According to PBE0-D3(BJ)/SMD//B3LYP-D4, the aqueous Si(OH)3-Cl + HF2⁻ reaction (Si-Cl bond broken) (extra explicit waters: 3, etchant: 1 M, mechanism: associative) (remark: this method missed its lab check) has an overall free-energy barrier ΔG‡ (25 °C, largest climb from the reactants or any earlier minimum) of 34.4 kJ/mol and a log₁₀(k_TST/s⁻¹) per bond (25 °C, [etchant] = 1 M) of 6.8.
At the r²SCAN+rVV10 level, a surface Co atom (bonded to 9 Co, and to N of the adsorbate; level with the adsorbate-free surface's top heavy atom) beside intact adsorbed pyrrole on bare Co(0001) (coverage 1.19 per nm²) shows a minimum bond distance r_min(Co–Co) of 2.41 angstrom, a longest Co–Co bond length of 2.55 angstrom and a d(Co–N_ads) of 2.02 angstrom.
At the r²SCAN-D4//PBE0-D3(BJ) level, the gas-phase reaction Sb(CF3)3 → Sb(CF3)2 + CF3 shows a bond dissociation enthalpy, ΔH_298 of 210.4 kJ/mol.
At the LDA level, polar orthorhombic HfO2 (space group 29) with a cation-site Te fraction of 12.5% (cell and ions relaxed to zero stress, single Hf28Te4O64 SQS cell) (remark: not checked against measurements) shows a cell parameter a of 5.234 angstrom, a b-axis length of 5.012 angstrom and a lattice parameter c of 5.015 angstrom.
At the r²SCAN+rVV10 level, monoclinic ZrO2, space group P21/c (pinned to the (111) surface mesh of the polar phase at +1% biaxial strain, own lowest-energy film orientation) (remark: not checked against measurements) shows a direction-averaged clamped-strain static permittivity of 21.3, an ε⊥ at constant strain (long axis ≈55°, twofold axis ≈55° to the film normal, normal within the obtuse monoclinic angle) of 22.5, a mean high-frequency relative permittivity of 5.07, a lowest principal clamped static permittivity ε^S of 18.9, an ε2^S (static, ε1^S ≤ ε2^S ≤ ε3^S, principal values) of 21.8 and a maximum principal static dielectric constant, strain-clamped of 23.2.
According to HSE06 on r²SCAN geometries, an H atom (of a hydroxyl; nearest O at 0.971 and 1.96 Å; its O has In at 2.08 Å (which has 6 O), In at 2.20 Å (5 O)) at interstitial H (charge +1; as a hydroxyl; nearest metals Ga at 2.4 Å, Zn at 2.5 Å, In at 2.5 Å, Zn at 2.7 Å and In at 2.7 Å) in amorphous In-Ga-Zn oxide (In:Ga:Zn = 4:2:3) (remark: such values missed their lab check, which had only other elements; a learned potential made the glass) has a quadrupolar coupling C_Q(²H) of 0.273 MHz and an EFG asymmetry parameter η of 0.07.
According to r²SCAN+rVV10, HfCp2Cl2 adsorbed on bare TiN(100) (coverage 0.86 per nm², intact) (remark: the program warned about an electronic state) has a net atoms-in-molecules (Bader) charge on the adsorbate of -0.44 e and a change in work function on adsorption (ΔΦ) of -0.53 eV.
According to ωB97M-V//PBE0-D3(BJ), the gas-phase reaction Sn(OEt)4 → Sn(OEt)3 + OEt (remark: not checked against measurements) has a bond dissociation enthalpy, ΔH_298 of 312.7 kJ/mol, a Gibbs free energy of reaction at 298 K and 1 bar of 248 kJ/mol, a Gibbs free energy of reaction at 500 K and 1 bar of 201 kJ/mol and a Gibbs free energy of reaction at 700 K and 1 bar of 154 kJ/mol.
According to PBE0-D3(BJ)/SMD//B3LYP-D4, the aqueous cleavage of the Ge-O bond of Ge(OH)3-OSiH3 (a cluster model of SiGe's oxide) by HF with H3O⁺ (3 further explicit waters, etchant at 1 mol/L, its parts already together, associative path) (remark: this method missed its lab check; the change with temperature is unreliable) has a log10 of the per-bond transition state theory rate in s⁻¹ at 80 °C with 1 M preformed etchant complex of 5.0.
At the r²SCAN+rVV10 level, Ge-doped monoclinic ZrO2 (P21/c) with 12.5% of the cations substituted and the dopants clustered on neighboring sites (variable-cell relaxation to zero stress, Zr28Ge4O64 supercell) (remark: not checked against measurements; the monoclinic phase is strongly distorted) shows a calculated electronic band gap (counting any defect levels) of 4.01 eV.
At the PBE0-D3(BJ)//ωB97X-D3(BJ) level, gaseous HCOF (name: formyl fluoride) (remark: not checked against measurements; the ion is at best metastable) shows an EA_ad of -0.52 eV and a vertical detachment energy (VDE) of the anion of 0.88 eV.
According to PBEsol on r²SCAN geometries, slip by 1/3[-1-123] on the (11-22) plane in BN (space group P6_3mc, no. 186) (slip between atomic layers separated by 0.82 Å) (remark: not checked against measurements) has an unstable stacking-fault energy, relaxed only along the normal of 7082 mJ/m².
According to ωB97M-V//ωB97X-D3(BJ), gaseous SiH3SiH2N(CH(CH3)2)CHCH3 (remark: not checked against measurements) has an adiabatic ionization energy of 5.05 eV.
At the HSE06 on r²SCAN geometries level, an O atom (neighbours Ga at 1.92 Å (which has 6 O), In at 2.01 Å (5 O), In at 2.06 Å (4 O); 3.33 Å from the defect) at an O vacancy holding one H (charge -1; as H on metal; the missing O was bonded to 3 In and 1 Zn; nearest metals Zn at 1.9 Å, In at 2.2 Å, In at 2.2 Å, In at 2.8 Å and Zn at 3.5 Å) in amorphous In-Ga-Zn oxide (In:Ga:Zn = 2:1:1) (remark: such values missed their lab check; a learned potential made the glass; it may ionize in a larger cell; metals trap two of the electrons, and in HSE06 such forms are almost never as stable as charge +1) shows a nuclear quadrupole coupling constant C_Q of ¹⁷O of 4.34 MHz and an EFG asymmetry parameter η of 0.48.
According to RPBE//rev-vdW-DF2, the reaction CC(CF3)O* → CF3CO* + C* on Rh(211) (remark: not checked against measurements) has a reaction energy for separately adsorbed reactants and products of -0.16 eV.
According to r2SCAN, a H_i-N_i pair in GaN (charge 0, C1 symmetry, local vibrational mode: the 8th highest of 8, in a phonon gap) (remark: its lab check passed, but had no case like this) has a H→D isotope shift of the defect's harmonic vibrational frequency of -7.6 cm^-1, a harmonic H/D frequency ratio with the defect's H replaced by D of 1.018, an isotopic shift in harmonic frequency on replacing the defect's ¹⁴N with ¹⁵N of -1.7 cm^-1 and an isotopic shift in harmonic frequency on replacing ¹⁴N with ¹⁵N at a site 1.02 Å from the defect's H of -7.4 cm^-1.
According to scalar-relativistic r²SCAN, an isolated pair of neutral Si and Hf atoms (lowest electronic state found, head-on collision, by centre-of-mass energy) (remark: not checked against measurements) has a r_min(E = 300 eV) of 0.790 angstrom, a r_min(E = 1000 eV) of 0.558 angstrom and a r_min(E = 3000 eV) of 0.3893 angstrom.
At the r2SCAN level, an In atom (bonded to 5 O; 3.99 Å from the defect) at interstitial H (charge +1; as a hydroxyl; nearest metals In at 2.7 Å, In at 2.7 Å, In at 2.7 Å, In at 2.8 Å and In at 2.9 Å) in In2O3 (amorphous) (remark: not checked against measurements; a learned potential made the glass; without the cell's charged background, about 0.2 eV higher per unit of positive charge; with the core hole its sign may differ) shows an In 1s binding energy shift in the initial-state approximation, relative to the In mean in the pristine film of -0.19 eV and an initial-state indium 1s core-electron binding energy minus that of the same atom without the defect of 0.02 eV.
At the LAK on r²SCAN geometries level, an O atom (bonded to 1 In, 1 Ga and 1 Zn; 3.56 Å from the defect) at an O vacancy (charge 0; the missing O was bonded to 1 In and 3 Zn; nearest metals Zn at 1.6 Å, In at 1.7 Å, Zn at 1.8 Å, Zn at 2.8 Å and Zn at 3.3 Å) in InGaZnO4 (amorphous) (remark: such values missed their lab check; a learned potential made the glass; includes a lasting rearrangement of the glass) shows a nuclear quadrupole coupling constant C_Q of ¹⁷O of -3.00 MHz.
According to scalar-relativistic MP2, an isolated pair of neutral Na and Ta atoms (lowest electronic state found, relative to the separate atoms) (remark: not checked against measurements; lacks spin-orbit coupling, which matters here) has an interaction energy at a separation of 0.9 Å of 138.6 eV, an interaction energy at a separation of 1 Å of 91.45 eV, an interaction energy at a separation of 1.1 Å of 61.33 eV, an interaction energy at a separation of 1.2 Å of 41.28 eV, an interaction energy at a separation of 1.3 Å of 27.25 eV and an interaction energy at a separation of 1.4 Å of 18.20 eV.
According to HSE06-D3(BJ)//r²SCAN+rVV10, the reaction AsH3(g) → AsH2* + H* (dissociative adsorption) at the two atoms of one dimer (bare Si and bare Si) on clean Si(001)-2×1, with one As atom in the nearest like top site that isn't bonded to the site (2.36 nm² cell) (remark: r2SCAN+rVV10 missed its lab check on barriers; a lower path may exist; the adsorbed state is at another site) has a surface reaction barrier from the adsorbed reactant, E_act of 0.70 eV.
At the r²SCAN-D4//ωB97X-D3(BJ) level, the gas-phase ion-pair formation e⁻ + Mo(C4H6) → Mo⁻ + 1,3-C4H6⁺ + e⁻ (ligand: butadiene) (remark: not checked against measurements; a ground state's spin is unsure) shows a thermodynamic threshold (T = 0 K) of 9.40 eV.
According to r²SCAN+rVV10, a lone Ru atom adsorbed on Mo(110) with both in-plane lattice constants expanded by 3% has a nearest Mo neighbor distance at the minimum-energy binding site of 2.37 angstrom, an adatom height at the lowest-energy site, relative to the outermost atom of the clean surface of 1.73 angstrom, a Bader partial charge at the energetically preferred site of -0.65 e and an abs(ms) of the adatom from Hirshfeld partitioning, lowest-energy adsorption site of 0.00 μB.
At the LDA level, SrTiO3 with the perovskite structure ((111) film coherently strained to CaRuO3, space group P-1) (remark: not checked against measurements) shows an energy of the strained cell relative to the stress-free cell of 60.2 meV per formula unit, a mean in-plane stress (positive for tension) of -8.3 GPa and an ε_biaxial (positive in tension) of -2.11 %.
At the DD-PBE0 on HSE06 geometries level, a Ge_Si-C_i pair in Si (charge -1, spin 1/2, about Cs symmetry, nucleus: Si with 4 Si at 2.32 to 2.36 Å, 3.69 Å from the atom with the most spin, mean of 2 alike) (remark: the isotropic part lacks core polarization) shows an isotropic hyperfine constant a(²⁹Si) of -18.5 MHz and a silicon-29 dipolar hyperfine coupling constant (A∥ − A_iso)/2 of -2.51 MHz.
According to ωB97M-V//ωB97X-D3(BJ), the gas-phase dissociation WO(NMe2)⁺ → W(NMe2) + O⁺ (remark: not checked against measurements; a ground state's spin is unsure; spin-contaminated) has an energy change on dissociation at 0 K of 13.73 eV.
According to ωB97M-V/SMD//B3LYP-D4, the aqueous cleavage of the Ge-F bond of Ge(OH)3-F by HCl (3 further explicit waters, etchant at 1 mol/L, its parts already together, associative path) (remark: this method missed its lab check) has a ΔG of the reactant complex vs. separated reactants (25 °C) of 15.0 kJ/mol, a ΔG‡(TS1) vs. separated reactants (Ge–Cl formation, 25 °C) of 17.6 kJ/mol, a relative Gibbs energy of the intermediate adduct (25 °C, separated reactants taken as zero) of 5.9 kJ/mol, a G(TS2) − G(separated reactants) for Ge–F bond breaking with H transfer at 25 °C of 28.6 kJ/mol and a ΔG(separated reactants → product complex) at 25 °C of 12.4 kJ/mol.
According to scalar-relativistic r²SCAN, a pair of neutral Xe and Ir atoms in vacuum (lowest-energy state found, ratio of the interatomic potential to the unscreened nuclear repulsion) (remark: not checked against measurements) has a screening function at an interatomic distance of 0.4 Å of 0.0588, a screening function at an interatomic distance of 0.45 Å of 0.0461, a screening function at an interatomic distance of 0.5 Å of 0.0369, a screening function at an interatomic distance of 0.6 Å of 0.0247, a screening function at an interatomic distance of 0.7 Å of 0.0167 and a screening function at an interatomic distance of 0.8 Å of 0.0114.
At the PBEsol (partly with r²SCAN force constants) + T-matrix and Boltzmann transport level, Sn on Hf's site in monoclinic HfO2 (space group P21/c) (charge -2, no free-carrier scattering, 1e20 defects/cm³) (remark: the same calculation in r2SCAN missed its lab check on dopants that give free carriers; the host's anharmonic force constants fit less well than usual) shows an avg. phonon-defect scattering rate (ΔM only, f = 1.5 THz) of 0.14 ns⁻¹, an avg. phonon-defect scattering rate (ΔM only, f = 2 THz) of 0.50 ns⁻¹, an avg. phonon-defect scattering rate (ΔM only, f = 3 THz) of 3.5 ns⁻¹, an avg. phonon-defect scattering rate (ΔM only, f = 4 THz) of 15 ns⁻¹, an avg. phonon-defect scattering rate (ΔM only, f = 6 THz) of 25 ns⁻¹ and an avg. phonon-defect scattering rate (ΔM only, f = 8 THz) of 28 ns⁻¹.
At the r2SCAN level, the Σ3 (110)/(114)[1-10] asymmetric tilt grain boundary in CsCl-type IrAl shows a distance from the center of the largest interstitial hole to the nearest nucleus of 2.13 angstrom.
At the PBEsol ΔSCF on r²SCAN geometries level, an O atom (bonded to 2 Al at 1.69 to 1.72 Å with an angle of 141°; 2.5 Å from the defect's centre; 2.6 Å into the amorphous Al2O3 from the electrode's outer plane) at a Mo vacancy (0.3 Å outside the electrode's outer plane) in a stack of amorphous Al2O3 capacitor with Mo(110) electrodes and 6.2 excess O atoms per nm² (remark: atoms' shifts narrowly missed their lab check; one small model of the interface; the stack has a lower, rebuilt form; the shift's zero is unsure by a few tenths of an eV) shows an O 1s binding energy minus its average over sites 3 to 5.5 Å from the metal in amorphous Al2O3 without the defect of -1.67 eV, an O 1s binding-energy shift excluding final-state screening, referenced to the average 3 to 5.5 Å from the metal in amorphous Al2O3 without the defect of -1.46 eV and a final-state contribution to the O 1s core-level shift relative to the average line 3 to 5.5 Å from the metal in defect-free amorphous Al2O3 of -0.21 eV.
At the LC-ωPBE-D3(BJ)/SMD//B3LYP-D4 level, the aqueous oxidation of the Ge-Sn bond of GeF3-SnH3 (a cluster model of GeSn) by H2O2 (3 further explicit waters, etchant at 1 mol/L, multistep oxidation) (remark: this method missed its lab check; the change with temperature is unreliable) shows a log₁₀(k_TST/s⁻¹) per bond (80 °C, [etchant] = 1 M) of -7.3.